First-principles data

Q: What does r²SCAN give for hexagonal HfTaAlC (P-6m2, no. 187)?
A: The E_f is -0.72 eV/atom.

Task: estimate the r²SCAN result for rhombohedral SnGe4Se4Te (R3m, no. 160).
Answer: lattice constant a 4.029 Å, c 54.38 Å, density ρ 5.557 g/cm³, average distance from each atom to its closest neighbor 2.707 Å, minimum first-shell distance around Se 2.657 Å and distance from Se to its farthest first-shell neighbor 3.172 Å